Simulation summary

r²SCAN run on YPuO5 (space group C2/c, #15) finished: total magnetic moment per atom = 0.00 μB per atom
r²SCAN run on FeNi2ZnC (space group P4/mmm) finished: total magnetic moment per atom = 0.00 μB per atom
r²SCAN+rVV10 run on Zn4MnTe4Se (space group I-4) finished: total magnetic moment per atom = 0.00 μB per atom
r²SCAN+rVV10 run on IrF5 (space group C2/c, #15) finished: total magnetic moment per atom = 0.00 μB per atom
r²SCAN+U run on Na5Np3O12 (space group P-62m, #189) finished: total magnetic moment per atom = 0.05 μB per atom
r²SCAN run on HfZrFeCo (space group F-43m, #216) finished: total magnetic moment per atom = 0.31 μB per atom
r²SCAN run on VCrC (space group P3m1, #156) finished: total magnetic moment per atom = 0.00 μB per atom
r²SCAN run on Hf2FeGa3 (space group P6_3/mmc, #194) finished: total magnetic moment per atom = 0.00 μB per atom
r²SCAN run on MgMn2AlGe2 (space group P4mm, #99) finished: total magnetic moment per atom = 0.00 μB per atom
r²SCAN run on Hf3FePd12 (space group P4/mmm, #123) finished: total magnetic moment per atom = 0.00 μB per atom
r²SCAN+U+rVV10 run on KMgCo2Cl8 (space group P-1, #2) finished: total magnetic moment per atom = 0.00 μB per atom
r²SCAN run on Fr2LiMnH6 (space group P-3m1, #164) finished: total magnetic moment per atom = 0.00 μB per atom
r²SCAN run on Ta3Cr8Ga (space group P3m1, #156) finished: total magnetic moment per atom = 0.00 μB per atom
r²SCAN run on CrFe4Pd15 (space group P4/mmm, #123) finished: total magnetic moment per atom = 0.72 μB per atom
r²SCAN+rVV10 run on LiTlNpBr5 (space group C2/c) finished: total magnetic moment per atom = 0.50 μB per atom
r²SCAN run on TaCo9Al2 (space group P4/mmm, #123) finished: total magnetic moment per atom = 1.14 μB per atom
r²SCAN run on Mg2Ni6BC (space group Fm-3m, #225) finished: total magnetic moment per atom = 0.12 μB per atom
r²SCAN+U run on Na4Y3VO8 (space group C2/m, #12) finished: total magnetic moment per atom = 0.00 μB per atom
r²SCAN run on CrFeAs (space group F-43m, #216) finished: total magnetic moment per atom = 0.34 μB per atom
r²SCAN run on MnIrGa (space group P-62m) finished: total magnetic moment per atom = 0.00 μB per atom
r²SCAN+rVV10 run on Ba4AgI2Br (space group P2/m, #10) finished: total magnetic moment per atom = 0.00 μB per atom
r²SCAN+U run on Na2MnNpCl8 (space group P2/m, #10) finished: total magnetic moment per atom = 0.67 μB per atom
r²SCAN run on LaCoNiP2 (space group I-4m2) finished: total magnetic moment per atom = 0.34 μB per atom
r²SCAN+U run on ZnFe3O(PO4)3 (space group P2_1/m, #11) finished: total magnetic moment per atom = 0.25 μB per atom